DFT results

With PBEsol+SOC, we obtain for Cr_{Si} in ilmenite-type zinc metasilicate (#148) (site fraction 1/8) a net spin moment of the cell of 2.001 μB, a largest spin moment on one atom of 1.971 μB and a largest orbital moment on one atom, in size of 0.288 μB.
Calculations on a neutral Se vacancy (site 4 of 7) in Hf4SSe7 (P3m1) (36-atom cell) with LDA yield a calculated gap between filled and empty levels of 0.000 eV.